{"compound": "IrSc6Sb2 (10-10) surface", "space_group": "P-62m", "system": "19.8 Å thick layer", "method": "rMS-RPBEl", "density of states within about 0.2 eV of the Fermi level [states/eV per atom]": 1.074}
{"compound": "GeSiC3", "space_group": "Cm", "system": "tin atom occupying a carbon lattice site (Sn_C) (site 6 of 6), on 1 of 18 sublattice sites", "method": "DFT (r2SCAN)", "lattice constant a [Å]": 10.61, "lattice constant b [Å]": 2.960, "lattice constant c [Å]": 7.788, "mean distance from the doped site to its 3 nearest neighbours [Å]": 2.127, "change in volume per atom [%]": 8.304}
{"compound": "Si2C3", "space_group": "Cm", "method": "hybrid DFT (HSE06)", "computed widest gap near the Fermi level [eV]": 1.440, "computed gap between filled and empty levels [eV]": 1.440}
{"compound": "Ti2PdCu2", "space_group": "P4/nmm", "system": "(110) surface, 6.7 Å film", "method": "hybrid DFT (HSE06)", "density of states within about 0.2 eV of the Fermi level [states/eV per atom]": 0.481}
{"compound": "CuPdSc (100) surface", "space_group": "Cmcm", "system": "6.4 Å thick layer", "method": "DFT (r2SCAN)", "mean distance to the nearest neighbour [Å]": 2.614, "distance between the film's outermost nuclei [Å]": 4.186, "shortest distance between two atoms [Å]": 2.556}
{"compound": "CrScSr3O6", "space_group": "R-3c", "system": "chlorine atom occupying an oxygen lattice site (Cl_O), on 1 of 24 sublattice sites", "method": "DFT (r2SCAN)", "remark": "not the ground state", "net spin moment of the cell [μB]": 11, "largest spin moment on one atom [μB]": 2.480}
{"compound": "MoHf2Si2", "space_group": "P4/mbm", "method": "DFT (PBEsol)", "elastic Debye temperature [K]": 443.3}
{"compound": "HfSnPtS6", "space_group": "Cm", "method": "HSE06@PBE", "computed band gap [eV]": 1.98}
{"compound": "Mn2NbZr", "space_group": "Fm-3m", "method": "SevenNet-l3i5 (machine-learned potential)", "shear modulus (Hill average) [GPa]": 25.00, "Young's modulus (Hill average) [GPa]": 70.93, "elastic constant C11 [GPa]": 190.9, "elastic constant C12 [GPa]": 122.4, "elastic constant C44 [GPa]": 20.21, "Poisson's ratio (Hill average)": 0.419}
{"compound": "InHf4C2Sb (11-20) surface", "space_group": "P-6m2", "system": "6.7 Å thick layer", "method": "DFT (PBEsol)", "density of states within about 0.2 eV of the Fermi level [states/eV per atom]": 0.580}
{"compound": "Ga3In2PAs4", "space_group": "Cm", "system": "tin atom occupying an indium lattice site (Sn_In) (next to 3 As and 1 P), on 1 of 6 sublattice sites", "method": "DFT (r2SCAN)", "remark": "doubtful", "substitution energy [eV]": 1.37}
{"compound": "GaIn2P2As", "space_group": "P-3m1", "method": "DFT (r2SCAN)", "density of states within about 0.4 eV of the Fermi level [states/eV per atom]": 0.431}
{"compound": "Zn7CdTe8", "space_group": "P3m1", "system": "neutral tellurium monovacancy (V_Te) (site 8 of 8), supercell size: 48 atoms", "method": "HISS", "computed widest gap near the Fermi level [eV]": 2.207, "computed gap between filled and empty levels [eV]": 2.207}
{"compound": "Mg2Pt9Ag", "space_group": "P4/mmm", "system": "Cu substituting for Mg, 1 in 4", "method": "rev-vdW-DF2", "remark": "doubtful: it includes the strain energy of another functional's geometry", "substitution energy [eV]": 2.00}
{"compound": "AlRuCaBaO6", "space_group": "F-43m", "method": "DFT (LDA)", "remark": "not the ground state", "density of states within about 0.4 eV of the Fermi level [states/eV per atom]": 0.476, "spin polarisation near the Fermi level [%]": -0.06, "largest spin moment on one atom [μB]": 0.682}
{"compound": "FeZnO3", "space_group": "R-3", "system": "Hg substituting for Zn, 1 in 8", "method": "DFT (r2SCAN)", "net spin moment of the cell [μB]": 31.97}
{"compound": "InTi5", "space_group": "Cmmm", "method": "DFT (PBEsol)", "volume [Å³ per atom]": 17.3}
{"compound": "Ga2RuY6 (10-10) surface", "space_group": "P-62m", "system": "20.0 Å thick layer", "method": "DFT (r2SCAN)", "work function [eV]": 2.97}
{"compound": "Ti2SiSb3", "space_group": "P-4m2", "system": "cadmium atom occupying an antimony lattice site (Cd_Sb) (9-fold site), on 1 of 12 sublattice sites", "method": "DFT (r2SCAN)", "substitution energy [eV]": 1.11}
{"compound": "Tl2Se2O5", "space_group": "P1", "system": "neutral oxygen monovacancy (V_O) (site 2 of 5), 27-atom host supercell, chemical potentials taken from the elemental phases", "method": "DFT (r2SCAN)", "formation energy [eV]": 1.85}
{"compound": "Ga2Au8Sb", "space_group": "C2/m", "method": "DFT (LDA)", "volume [Å³ per atom]": 17.4}
{"compound": "cadmium indate", "space_group": "I41/amd", "system": "niobium atom occupying an indium lattice site (Nb_In), on 1 of 8 sublattice sites", "method": "hybrid DFT (HSE06)", "remark": "doubtful: the moment doesn't fit the electron count, so bands are partly filled on this k-mesh", "computed widest gap near the Fermi level [eV]": 2.390, "computed gap between filled and empty levels [eV]": 0.000, "net spin moment of the cell [μB]": 1.25, "largest spin moment on one atom [μB]": 0.816}
{"compound": "BiAsSe (110) surface", "space_group": "Pnma", "system": "3.5 Å thick layer", "method": "DFT (PBEsol)", "surface energy [J/m²]": 0.34}
{"compound": "stannite-type copper cadmium tin sulfide", "system": "zinc atom occupying a copper lattice site (Zn_Cu), on 1 of 8 sublattice sites", "method": "hybrid DFT (HSE06)", "computed gap between filled and empty levels [eV]": 0.000}